Formula, Case, Functional, Remark, Core-level C 1s binding-energy shift (relative to C bonded to 2 C and Si in gaseous SiPh(OMe)3) [eV]
α-cristobalite SiO₂ (101) with silanol number αOH = 4.9 nm⁻² (single silanols), "C atom (in a molecule with no bond to the surface; bonded to 2 C and Si) of intact adsorbed SiPh(OMe)3, surface coverage 0.61 nm⁻²", HSE06 ΔSCF on r2SCAN+rVV10 geometries, not checked against measurements, 0.78